At the LDA level, a neutral vacant nitrogen site (Va_N) (site 2 of 3) in GaAl₅N₆ (space group P31m) (periodic cell with 36 atoms) shows a net spin moment of the cell of 1 μB and a largest spin moment on one atom of 0.331 μB.